Calculated properties

We ran DFT (r2SCAN) on Nb₁₅MoO₄₀F in C2 and found that its modulus of elasticity in shear is 65 GPa and its E-modulus is 172 GPa.
We ran hybrid DFT (HSE06) on Lu₂ZrO₅ in C2/m and found that its calculated minimum direct energy gap is 5.31 eV and its calculated band gap in the presence of spin-orbit coupling is 5.20 eV.
When RaCo₂(PO₄)₂ in P3̄ is calculated with r2SCAN+U, the ΔHf is -2.42 eV atom⁻¹.
When Ge₂Se₃ in Pnma is calculated with r2SCAN+rVV10, the calculated energy gap is 0.00 eV. In the lab, Ge2Se3 (amorphous) shows an optical gap of 1.8 eV.